Compound	Symmetry	Functional	Remark	Result
K2Na2GaVN4	P2/c	r2SCAN	-	magnetic moment per atom 0.00 Bohr magnetons per atom
LaYO2(CN2)	P2_1/m	G₀W₀@r2SCAN	-	calculated fundamental band gap from G₀W₀ 5.69 eV
Y2NiN	Cmcm	r2SCAN	-	volume 17.2 Å³ per atom
Nb13N16	Pm-3n	r2SCAN	-	ρ_calc 7.31 g/cc; energy above the convex hull of competing phases 57 meV per atom; cohesive energy of the solid 6.74 eV/atom; density of states at the Fermi level 0.24 per eV per atom
Y6Mg3O2N2Se6F2 (1 1 1)	P-1	r2SCAN	-	r2SCAN E_ads(H2, molecular) -0.14 eV
Mn2Fe3Sb4	C2/m	r2SCAN	-	volume 19.2 Å³ per atom
Cr2Mo3O12 (chromium(III) molybdate)	C2/c	r2SCAN	-	ρ_calc 3.44 g/cc; energy above the convex hull of competing phases -27 meV per atom; cohesive energy of the solid 5.61 eV/atom
Zr2Ti3N6	C2/m	PBEsol, with faces that a learned potential relaxed and DFT didn't	-	formation energy of a 5 nm nanoparticle from MLIP-relaxed slabs (no DFT relaxation) -1.559 eV/atom
Sr2La5O3N4	I4/mmm	r2SCAN+rVV10	-	ρ_calc 6.47 g/cc; energy above the convex hull of competing phases 27 meV per atom; cohesive energy of the solid 6.01 eV/atom; density of states at the Fermi level 0.16 per eV per atom
Pd2GaAlOs4As4Te6	P-1	r2SCAN+rVV10	-	ΔEf -0.32 eV/atom
LiClF4	I-4	r2SCAN	-	ΔEf -1.46 eV/atom
CaHgMo2O8	I-4	r2SCAN+rVV10	-	ρ_calc 6.07 g/cc; energy above the convex hull of competing phases 14 meV per atom; cohesive energy of the solid 5.32 eV/atom
TiB4O2N4	P3	HSE06	-	calculated min. direct gap 2.14 eV
Li3Cu2Al5S10	P2_1	r2SCAN	-	ΔEf -1.27 eV/atom
LiAg2SbS4	I-4	an optimally tuned hybrid (PBE-based)	-	tuned fraction of short-range exact exchange 28.3 %; second central moment of the Wannier function used in the tuning procedure 1.97 Å²
Y2Te2O7	P2/c	r2SCAN	without LO-TO splitting	maximum zone-center phonon frequency (no LO-TO splitting) 792 cm⁻¹